First-principles data

wurtzite GaN with 4.17% Ca and 4.17% Ge on the cation sublattice, stress-free, one quasi-random Ga44Ca2Ge2N48 cell, single domain / r2SCAN+rVV10 (remark: this method missed its lab check) / piezoelectric constant d33 3.1 pm/V / piezoelectric constant d31 -1.6 pm/V / piezoelectric constant d15 -3.6 pm/V / piezoelectric constant d33,f of a clamped film (along c) 2.20 pm/V
non-crystalline In-Ga oxide of metal composition In:Ga = 2:1, In atom (bonded to 5 O; to 6 O without the defect; 2.43 Å from the defect) at an O vacancy holding one H (charge -1; as H on metal; the missing O was bonded to 4 In; nearest metals In at 2.0 Å, In at 2.2 Å, In at 2.4 Å, In at 2.6 Å and Ga at 3.4 Å) / HSE06 on r2SCAN geometries (remark: such values missed their lab check, which had only other elements; a learned potential made the glass; it may ionize in a larger cell; metals trap two of the electrons, and in HSE06 such forms are almost never as stable as charge +1; includes a lasting rearrangement of the glass) / quadrupole coupling C_Q of ¹¹⁵In 117 MHz
third transition state in the aqueous cleavage of the Si-N bond of Si(OSi(OH)3)(OH)2-NHSiH3 (a cluster model of nitride with silica on it) by OH⁻ with N(CH3)4⁺, 3 further explicit waters, etchant at 1 mol/L, its parts already together, associative path; at this point: Si-N breaks / B3LYP-D4/C-PCM / Si-N distance (bond to the leaving group) 2.436 Å / magnitude of the imaginary frequency 186 cm-1
amorphous In2O3, O atom (bonded to 4 In; 2.90 Å from the defect) at interstitial H (charge +1; as a hydroxyl; nearest metals In at 2.4 Å, In at 2.4 Å, In at 2.5 Å, In at 2.7 Å and In at 3.5 Å) / HSE06 on r2SCAN geometries (remark: such values missed their lab check; a learned potential made the glass; the structure isn't a minimum in HSE06) / quadrupole coupling C_Q of ¹⁷O -1.18 MHz
(111)-oriented CdF<sub>2</sub> surface, reaction Cd* + F* + SiBr4(g) → CdBr* + SiFBr3(g) at a top Cd atom (originally bonded to 7 F), 1.50 nm² cell / ωB97M-V//r2SCAN+rVV10 (remark: not checked against measurements) / reaction energy of the ligand's uptake -1.55 eV
[Ti(C<sub>2</sub>O<sub>4</sub>)(H<sub>2</sub>O)<sub>4</sub>]⁺ cation in water, octahedral, doublet, ligand bound by 2 carboxyl O; ligand, in any protonation state: oxalate / B3LYP-D4/C-PCM with no outer waters / O-H bond length of the most positive H 0.972 Å / zero-point energy 325.5 kJ/mol / coordination number of Ti 6
amorphous In-Ga-Zn-O (In:Ga:Zn = 2:1:3), O atom (bonded to 1 Ga and 3 Zn; to 4 Zn without the defect; 1.74 Å from the defect) at an O vacancy (charge +2; the missing O was bonded to 2 Ga and 1 Zn; nearest metals Ga at 1.4 Å, Zn at 2.2 Å, Ga at 2.5 Å, Zn at 2.7 Å and Zn at 2.8 Å) / LAK on r2SCAN geometries (remark: such values missed their lab check; a learned potential made the glass; includes a lasting rearrangement of the glass) / quadrupole coupling C_Q of ¹⁷O 4.51 MHz
monoclinic zirconium(IV) oxide (space group P2<sub>1</sub>/c), H–Sc defect pair (H<sub>i</sub>–Sc<sub>Zr</sub>), in its lowest form at each charge / DD-r2SCAN (remark: not checked against measurements) / relaxation volume (charge 0) -1.2 Å³ / slope of the formation energy with tensile biaxial strain in the (001) plane (charge 0) -39 meV/% / slope of the formation energy with tensile strain under uniaxial stress along [100] (charge 0) -6 meV/%
rutile (titanium(IV) oxide), Fe atom occupying a Ti lattice site (FeTi), net spin 4 μB at charge +2 and 3 μB at charge +1 / HSE06 + one-dimensional multiphonon theory (remark: one charge is never the lowest (negative U); the spin is unsure; depends on the cell's size; the host also self-traps holes; from an extrapolated curve; near or past the s-wave limit, so it only shows fast capture; such values missed their lab check badly, and real capture can be far faster) / direct multiphonon capture cross-section at 300 K (hole capture at charge +1) 4.3e-14 cm² / direct multiphonon capture cross-section at 150 K (hole capture at charge +1) 4.3e-14 cm² / direct multiphonon capture cross-section at 450 K (hole capture at charge +1) 4.5e-14 cm² / direct multiphonon capture coefficient at 300 K (hole capture at charge +1) 3.1e-07 cm³/s / activation energy of the capture cross-section near 300 K (hole capture at charge +1) 0.00 eV
hexagonal V<sub>2</sub>AlC (vanadium aluminium carbide) (space group P6<sub>3</sub>/mmc), Rh at an interstitial site (Rh<sub>i</sub>) / PBEsol on r2SCAN geometries (remark: not checked against measurements) / solution energy (against bulk Rh) 2.17 eV
pristine Ru(0001) slab, band of the symmetric Ru-Ti stretch of Ti bonded to two Cl and four Ru (mixed with the symmetric Ti-Cl stretch of Cl bonded to Ru and Ti; one mode per cell) at the reacting site after the step TiCl3* → TiCl2* + Cl* (earlier: TiCl4 dissociates at its bond to Cl), 1.0 nm² cell / rev-vdW-DF2 (remark: the product may have lower forms) / mean length of the stretching bonds 2.441 Å
gas-phase protolysis Si(CH3)3(N(CH3)2) + CH3C(O)OH → Si(CH3)3(OC(CH3)(O)) + HN(CH3)2 / transition-state theory with Eckart tunneling on PW6B95-D3(BJ)//ωB97X-D3(BJ) (remark: the same calculation in ωB97M-V missed its lab check on rates; overstated, as the saddle lies below the reactants) / log10 of the rate constant in cm³ molecule⁻¹ s⁻¹ (100 °C, high-pressure limit) -18.5 / log10 of the rate constant in cm³ molecule⁻¹ s⁻¹ (200 °C, high-pressure limit) -18.0 / log10 of the rate constant in cm³ molecule⁻¹ s⁻¹ (300 °C, high-pressure limit) -17.7 / log10 of the rate constant in cm³ molecule⁻¹ s⁻¹ (400 °C, high-pressure limit) -17.5
HF adsorbed on F-precovered (14.8 nm⁻²) Si-terminated Mo<sub>3</sub>Si(110), 1.35 nm² cell / rev-vdW-DF2 (remark: this method missed its lab check on clean surfaces; the surface itself rearranges; the layer rearranges into a lower form than its reference; may include a further rebuilding of the surface) / adsorption energy (negative if bound) -0.22 eV / change in adsorption energy from the clean surface (positive if weaker) 0.02 eV
O2 adsorbed on bare NiO(100), coverage 0.73 per nm², intact / RPBE-D3//r2SCAN+rVV10 (remark: not checked against measurements; no Hubbard U) / adsorption energy (negative if bound) -0.44 eV
aluminum-doped CdTe (F-43m) with a dopant concentration of 9.0×10²⁰ atoms/cm³ (6.25% of the cadmium replaced), periodic array of neutral dopants, at the undoped r2SCAN+rVV10 lattice, no spin-orbit coupling / r²SCAN (remark: not checked against measurements) / number of free electrons per dopant 1
β-trisilicon tetranitride (space group P6<sub>3</sub>/m), Hf–Ge defect pair (HfSi–GeSi), charge -1, spin 1/2, about C1 symmetry, nucleus: Si with 4 N at 1.68 to 1.78 Å, 2.89 Å from the atom with the most spin, the higher in isotropic coupling's size of 2 such / DD-PBE0 on HSE06 geometries (remark: this charge is never the stable one) / net spin on the atom (in its Voronoi cell) 0.111 electrons